Formula  Theory  Result
cubic SrHg(110)/cubic C(100) interface, fit 2  r2SCAN+rVV10  shortest distance across the interface 2.29 Å
cubic HfC(100)/zinc-blende AgI(100) interface  r2SCAN+rVV10  shortest distance across the interface 2.19 Å; interfacial dipole shift -0.772 eV
face-centered cubic Au(111)/tetragonal AuI(001) interface  r2SCAN+rVV10  shortest distance across the interface 3.10 Å; interfacial dipole shift 0.754 eV
3C-Ag(110)/cubic BAs(110) interface  r2SCAN+rVV10  shortest distance across the interface 2.32 Å; interfacial dipole shift -0.819 eV
Pm-3n Nb3Sn(100) on I4/mmm Ba2ZrS4(001)  r2SCAN+rVV10  shortest distance across the interface 2.37 Å; interfacial dipole shift 1.33 eV
face-centered cubic Al(100)/tetragonal InPS$_{4}$(100) interface  r2SCAN+rVV10  shortest distance across the interface 2.31 Å; interfacial dipole shift -1.02 eV
trigonal SnSe$_{2}$(0001)/cubic Ge(111) interface  r2SCAN+rVV10  shortest distance across the interface 2.38 Å
hexagonal Co(0001)/rhombohedral SnSb$_{2}$Te$_{4}$(0001) interface  r2SCAN+rVV10  shortest distance across the interface 2.62 Å; interfacial dipole shift 0.718 eV
Pm-3m Ba3SnO(110) on Pmc21 ScAlN2(110) [wurtzite (10-10)]  r2SCAN+rVV10  shortest distance across the interface 1.98 Å; interfacial dipole shift -0.300 eV
cubic Nb$_{3}$Pt(111)/monoclinic AlNbO$_{4}$(001) interface  r2SCAN+rVV10  shortest distance across the interface 2.08 Å; interfacial dipole shift 0.287 eV
L12 Ni$_{3}$Si(110)/cubic ZrO$_{2}$(110) interface  r2SCAN+rVV10  shortest distance across the interface 1.90 Å; interfacial dipole shift 1.01 eV
monoclinic TaSb$_{2}$(001)/orthorhombic AlInN$_{2}$(110) [wurtzite (10-10)] interface  r2SCAN+rVV10  shortest distance across the interface 1.99 Å; interfacial dipole shift 0.0170 eV
cubic LaRh$_{2}$(111)/monoclinic InTaO$_{4}$(010) interface  r2SCAN+rVV10  shortest distance across the interface 2.14 Å; interfacial dipole shift -1.16 eV
hexagonal BaAgSb(10$\bar{1}$0)/cubic Si(111) interface  r2SCAN+rVV10  shortest distance across the interface 2.53 Å
hexagonal WN(0001)/palmierite-type Sr$_{3}$V$_{2}$O$_{8}$(0001) interface  r2SCAN+rVV10  shortest distance across the interface 2.13 Å; interfacial dipole shift 4.72 eV
P63/mmc Mg(0001) on Cmmm Ta5B6(010)  r2SCAN+rVV10  shortest distance across the interface 2.26 Å
Fm-3m Ag(100) on Pnnm RuAs2(101)  r2SCAN+rVV10  shortest distance across the interface 2.55 Å; interfacial dipole shift -0.612 eV
Fm-3m Ag(100) on Fm-3m KF(100)  r2SCAN+rVV10  shortest distance across the interface 2.74 Å; interfacial dipole shift 1.54 eV
Fm-3m NdTe(100) on Fm-3m BaO(100)  r2SCAN+rVV10  shortest distance across the interface 2.24 Å; interfacial dipole shift 2.72 eV
hexagonal close-packed Lu(0001)/hexagonal MoS$_{2}$(0001) interface  r2SCAN+rVV10  shortest distance across the interface 2.62 Å; interfacial dipole shift -1.58 eV
Fm-3m Ag(110) on Fddd Sc2Te3(001)  r2SCAN+rVV10  shortest distance across the interface 3.05 Å; interfacial dipole shift -0.349 eV
Fm-3m Au(100) on Pm-3m CsAu(110), fit 2  r2SCAN+rVV10  shortest distance across the interface 2.81 Å; interfacial dipole shift 2.75 eV
Pm-3n Nb3Au(110) on Ima2 Ca2Al2O5(010)  r2SCAN+rVV10  shortest distance across the interface 2.10 Å; interfacial dipole shift 1.14 eV
R-3c Ti2O3(0001) on P-4m2 CdZnTe2(100) [zincblende (110)]  r2SCAN+rVV10  shortest distance across the interface 2.74 Å; interfacial dipole shift -0.521 eV